MnNb2 (P-3m1), (0001)-oriented surface, 11.4 Å film by PBEsol (remark: doubtful) → DOS near EF (about ±0.2 eV) 1.018 states/eV per atom
Si2CGe (Pmn2_1) by PBE → DOS near EF (about ±0.2 eV) 0.120 states/eV per atom
GaSnTe2 (P4/mmm) by LDA → DOS near EF (about ±0.2 eV) 0.552 states/eV per atom, average electron speed at the Fermi level 5.953 10⁵ m/s
Rh (rhodium), slab model of the (111) surface, about 11 Å thick by PBE → DOS near EF (about ±0.2 eV) 1.578 states/eV per atom
Pt2SSeTe2 (P3m1), sheet, 3 layers by LDA → DOS near EF (about ±0.2 eV) 0.320 states/eV per atom
FePd (iron palladium) (R-3m), (11-20)-oriented surface, 6.7 Å film by PBEsol → DOS near EF (about ±0.2 eV) 0.920 states/eV per atom, near-EF spin polarization -62.93 %, max. atomic spin moment ms 3.048 μ_B
BeHg2Zn (P21), (001) surface, 12.6 Å film by PW91 → DOS near EF (about ±0.2 eV) 0.326 states/eV per atom
CuCo2 (C2/m), (100)-oriented surface, 9.0 Å film by RPBE → DOS near EF (about ±0.2 eV) 0.937 states/eV per atom, near-EF spin polarization -65.73 %, max. atomic spin moment ms 1.787 μ_B
α-molybdenum diboride (P6/mmm), (11-20)-oriented surface, 10.6 Å film by rev-vdW-DF2 → DOS near EF (about ±0.2 eV) 0.509 states/eV per atom
Ru2NbTi (P4/mmm), (110)-oriented surface, 4.4 Å film by PBE (remark: doubtful) → DOS near EF (about ±0.2 eV) 0.843 states/eV per atom
B2 CoTi, (110)-oriented surface, 6.3 Å film by PBE → DOS near EF (about ±0.2 eV) 0.747 states/eV per atom, near-EF spin polarization 3.20 %, max. atomic spin moment ms 0.435 μ_B
HfMoN2 (P-6m2), (11-20) surface, 3.6 Å film by PBE → DOS near EF (about ±0.2 eV) 0.649 states/eV per atom